We ran vdW-DF-C09 on the neutral S vacancy (V<sub>S</sub>) (next to 6 Sc) in Sc<sub>2</sub>ZrS<sub>3</sub> (space group P6<sub>3</sub>/mmc, no. 194) (36-atom cell) and found that its density of states N(E) averaged over approximately E<sub>F</sub> ± 0.4 eV is 0.485 states/eV per atom.